formula	case	method	remark	classical capture barrier from the configuration-coordinate curves (hole capture at charge 0) [eV]	Marcus capture barrier (hole capture at charge 0) [eV]
monoclinic hafnia	interstitial F, net spin 2 μB at charge +1 and 1 μB at charge 0, in a metastable form at charge 0	HSE06	the same atoms are lower as another defect; the host also self-traps holes; from an extrapolated curve; such barriers missed their lab check, and real ones can be far lower	0.11	0.12